Compound & Symmetry & Functional & Remark & E_f [eV atom⁻¹] \\
\hline
VNb2HfC4 & P4/mmm & PET-MAD-S 1.6 (machine-learned potential) & - & -0.7 \\
Zr3LuN4 & Pm-3m & r2SCAN & - & -2.0 \\
Mg3Rh2Ni & Cmmm & PBEsol & - & -0.3 \\
CaMgAgY & F-43m & WC & doubtful: it includes the strain energy of another functional's geometry & -0.2 \\
AgCuCl6 & P312 & HSE06 & - & 0.0 \\
Ca3BaP4As4 & Cm & r2SCAN & - & -0.8 \\
Ti6InSi & P-6m2 & PBEsol & - & -0.3 \\
europium digermanide & I4/mmm & PBEsol & - & -0.4 \\
Zn5S4Te & Imm2 & LDA & doubtful: it includes the strain energy of another functional's geometry & -0.8 \\
Zn4Au4Ca2SrBa & C2/m & r2SCAN & - & -0.6 \\
TaZrSi2Te2 & Imma & SCAN+rVV10 & - & -0.6 \\
InLuSe2 & Cm & r2SCAN+SOC & - & -1.4 \\
Ga5PAs3Sb & R3m & N12 & - & -0.3 \\
YIn2Al & P4/mmm & r2SCAN & - & -0.5 \\
VTa2Si2Ge & Cmmm & r2SCAN+rVV10 & - & -0.2 \\
ZrAu3NaSe4 & P-43m & WC & - & -0.5 \\
Ag2Au4Y & I4/mmm & PET-MAD-S 1.6 (machine-learned potential) & - & -0.4 \\
TaNb2Au6Al3 & Cmmm & PET-OMAD-S (machine-learned potential) & - & -0.2 \\
RuTa3 & Immm & rev-vdW-DF2 & - & -0.3 \\
Cu3TaSe2Te2 & Cmm2 & PET-MAD-S 1.6 (machine-learned potential) & - & -0.5 \\
NaAg5Po2F2 & I4/mmm & PBEsol+SOC & doubtful: it includes the strain energy of another functional's geometry & -0.4 \\
LaAgMgGa4 & P4/mmm & PET-OMAD-S (machine-learned potential) & - & -0.3 \\
HfV2SiC4 & P3m1 & PBEsol & - & 0.1 \\
LiSrAs & P63/mmc & PET-OMat-S (machine-learned potential) & - & -1.0 \\